DFT results

When tetragonal KCoO2 (P4/nmm) (temperature: 300) is calculated with Boltzmann equation in r2SCAN+U+rVV10 (remark: without scattering by spins), the mean lattice thermal conductivity in r2SCAN+U with dispersion forces at 300 K is 9.34 W/(m K), the lattice thermal conductivity in its worst direction at 300 K by the Boltzmann equation in r2SCAN+U is 5.85 W/(m K) and the ratio of the best direction's lattice thermal conductivity to the worst's at 300 K by the Boltzmann equation in r2SCAN+U is 1.90.
We ran Boltzmann equation in r2SCAN+U+rVV10 on rhombohedral CoAlO3 (R-3) (temperature: 300) and found that its mean lattice thermal conductivity in r2SCAN+U with dispersion forces at 300 K is 47.3 W/(m K), its lattice thermal conductivity in its worst direction at 300 K by the Boltzmann equation in r2SCAN+U is 46.17 W/(m K), its ratio of the best direction's lattice thermal conductivity to the worst's at 300 K by the Boltzmann equation in r2SCAN+U is 1.04, its mean width of the phonons, as a share of their frequency, at 300 K by the Boltzmann equation in r2SCAN+U is 0.40 % and its share of the lattice thermal conductivity that is tunnelling between modes at 300 K by the Boltzmann equation in r2SCAN+U is 0.00 %.